Computed values

* gaseous c-C4H2F6⁺, doublet, rearranged, cation of: 1,1,2,2,3,3-hexafluorocyclobutane: ωB97X-D3(BJ) shortest C-F distance 1.283 Å, shortest C-C distance 1.507 Å, shortest C-H distance 1.092 Å
* gaseous CF3Cl⁻, doublet, much stretched, anion of: chlorotrifluoromethane: ωB97X-D3(BJ) shortest C-F distance 1.352 Å, C-Cl distance 2.577 Å
* gaseous CF2Cl2⁻, doublet, much stretched, anion of: dichlorodifluoromethane: ωB97X-D3(BJ) shortest C-F distance 1.342 Å, shortest C-Cl distance 1.818 Å
* gaseous CHF2CHF⁻, singlet, in loosely held pieces, anion of: 1,2,2-trifluoroethyl radical: ωB97X-D3(BJ) shortest C-F distance 1.365 Å, C-C distance 1.324 Å, shortest C-H distance 1.085 Å
* gaseous CHF2CHF2⁻, doublet, in loosely held pieces, anion of: 1,1,2,2-tetrafluoroethane: ωB97X-D3(BJ) (remark: the ion is at best metastable) shortest C-F distance 1.359 Å, shortest C-H distance 1.092 Å, C-C distance 1.466 Å
* gaseous c-C3F6⁺, doublet, rearranged, cation of: hexafluorocyclopropane: ωB97X-D3(BJ) shortest C-F distance 1.268 Å, shortest C-C distance 1.514 Å